Simulation summary

Calculations on CuNiCoSnS4 (space group Cm) with r²SCAN+rVV10 yield a maximum on-site magnetic moment of 0.76 μB, a magnetic polarization J of 0.00 T, a magnitude of the spin polarisation P at the Fermi energy of 0.00 % and a lowest energy among non-FM spin configurations, referenced to FM of -17 meV per magnetic atom.
With r²SCAN+rVV10, we obtain for Al2Te2S (space group C2) a calculated bandgap of 1.63 eV.
Calculations on the yttrium copper oxide Y2CuO4 (space group I4/mmm) with r²SCAN+U yield a maximum on-site magnetic moment of 0.57 μB, a magnetic polarization J of 0.00 T and a lowest energy among non-FM spin configurations, referenced to FM of -171 meV per magnetic atom.
With r²SCAN+rVV10, we obtain for AcW2As5 (space group P21) (no spin) a mass density of 9.09 g/cm3, an energy of cohesion of 4.93 eV per atom and a density of states at the Fermi level of 0.127 per eV per atom.
Calculations on CoPd2Te2 (space group C2) with r2SCAN yield a maximum on-site magnetic moment of 1.77 μB, a magnetic polarization J of 0.00 T, a magnitude of the spin polarisation P at the Fermi energy of 0.00 % and a lowest energy among non-FM spin configurations, referenced to FM of -44 meV per magnetic atom.
Calculations on the (100) surface plane of titanium vanadium nitride Ti2V3N5 (space group C2/m) with r2SCAN yield an E_surf of 1.82 J m-2.
With r2SCAN, we obtain for intermetallic Cs3AuSn4 (space group P-4m2) a volume per atom of 44.8 Å³/atom.
Calculations on Ta5Ni6Sn6 (space group Cm) with r2SCAN yield a bulk modulus of 149 GPa.
Calculations on In3As4Br9 (space group R3m) with r²SCAN+rVV10 yield a mass density of 4.32 g/cm3, a signed distance to the hull of all other phases (positive above) of 79 meV/atom and an energy of cohesion of 2.77 eV per atom.
With r²SCAN+rVV10, we obtain for Nb3SbS6 (space group P6_322) a mass density of 4.91 g/cm3, a signed distance to the hull of all other phases (positive above) of 13 meV/atom and an energy of cohesion of 5.27 eV per atom.
Calculations on LiZnCo4Mo2N8 (space group P-42m) with r2SCAN yield an elastic shear modulus of 49 GPa and a Young's modulus E of 133 GPa.
With r²SCAN+rVV10, we obtain for the lanthanum chromium arsenide LaCr2As3 (space group P6_3/mmc) a volume per atom of 20.1 Å³/atom.
Calculations on the iron boride Fe2B7 (space group Pbam) with r2SCAN yield a mass density of 4.83 g/cm3, a signed distance to the hull of all other phases (positive above) of 15 meV/atom, an energy of cohesion of 5.95 eV per atom and a density of states at the Fermi level of 0.17 per eV per atom.
With an optimally tuned hybrid (PBE-based), we obtain for K9SrMo5TcO24 (space group P1) a tuned short-range exact-exchange mixing parameter of 29.2 % and a spread of the Wannier function used for tuning of 2.95 Å².
Calculations on IrSbTe3 (space group Pc) (no spin) with r²SCAN+rVV10 yield an E_form of -0.19 eV per atom.
With r²SCAN+U, we obtain for the nickel aluminum oxide Ni9Al17O34 (space group C2/m) a volume per atom of 9.8 Å³/atom.
Calculations on NaPb2BiTeSe3 (space group Pmmm) with r²SCAN+rVV10 yield an E_form of -0.63 eV per atom.
With PBEsol+DMFT at 600 K with a fixed double counting, we obtain for intermetallic Sc4TiMn2Ni (space group R-3m) (double counting: fixed, bands: pbesol, kelvin: 600) a magnetic-ion contribution to the states at the poorer edge of the DMFT gap (0 if there is no gap or a wide band sets it) of 0.00 %.
Calculations on PbGeTe2 (space group R3m) (spin-restricted) with r²SCAN+rVV10 yield a bulk modulus of 35 GPa.
With r2SCAN, we obtain for the (01-12) surface plane of hafnium nickel germanide Hf2Ni9Ge (space group R3m) (spin-restricted) an E_surf of 2.22 J m-2.
Calculations on the gadolinium aluminum oxide GdAlO2 (space group P4/mmm) with r2SCAN (remark: the magnetic order is undecided) yield a net magnetization of 1.04 μB per atom.
With r²SCAN+D4, we obtain for the (21-30) surface of S (space group P3121) (remark: perhaps lowered by a distortion) an E_surf of 0.11 J m-2.
With r2SCAN, we obtain for BaTi3Ga5 (space group Pmm2) a mass density of 5.79 g/cm3, a signed distance to the hull of all other phases (positive above) of 63 meV/atom, an energy of cohesion of 3.85 eV per atom and a density of states at the Fermi level of 0.54 per eV per atom.
Calculations on ZrTi3CrMn3Fe4 (space group R3m) with r2SCAN yield a net magnetization of 0.87 μB per atom.